Q: What does r2SCAN+rVV10 give for the ligand transfer O* + Hhfac → O-H* + hfac*, which hands hfac to a top Zn atom (originally bonded to 3 O) on pristine wurtzite ZnO(10-10) (simulation cell with a 1.34 nm² cross-section parallel to the surface) (remark: the saddle covers only a later part of the step; the saddle may be that of another motion)?
A: The O-Zn distance at the transition state (a bond that the reaction forms) is 3.61 Å, the H-O distance at the transition state (a bond that the reaction forms) is 0.97 Å, the H-O distance at the transition state (a bond that the reaction breaks) is 2.71 Å and the lower bound on the transition state's imaginary frequency is 30 cm-1.